Formula, Space group, Theory, Result
Rh2Ta9S6, P-62m, r2SCAN, mean atomic volume 18.6 A^3/atom
Ta3Te2, I4/mmm, r2SCAN+rVV10, rigidity modulus 33 GPa; elastic modulus 86 GPa
(01-14) Cu4ZnAl5 surface, P-3m1, r2SCAN, work function 4.71 eV
Mn2CoPb3, Cmmm, r2SCAN, mass density 9.93 g cm⁻³; decomposition energy (negative if stable) 267 meV per atom; cohesive energy 3.11 eV/atom; D(EF) 0.49 per eV per atom